Task: estimate the r2SCAN+rVV10 result for an M-phase (P21/c) Hf<sub>0.5</sub>Zr<sub>0.5</sub>O<sub>2</sub> (111) film with 6 layers of metal ions and vacuum on both sides (Hf and Zr in alternate planes, bare, doped with 1 Ge for Hf per 49 Å² cell, dopants in the second cation layer) (remark: this method missed its lab check).
Answer: segregation energy of Ge from the film's middle, negative if favorable -0.412 eV per Ge

Q: What does r2SCAN on r2SCAN+rVV10 geometries give for a free-standing (010) film of 6 cation layers cut from polar orthorhombic (Pca21) ZrO2 (polar axis c, 2×1 cell, bare, doped with 1 Ge for Zr per 54 Å² cell, dopants in the outermost cation layer) (remark: the same calculation in r2SCAN+rVV10 missed its lab check)?
A: The segregation energy of Ge from the film's middle, negative if favorable is -0.471 eV per Ge.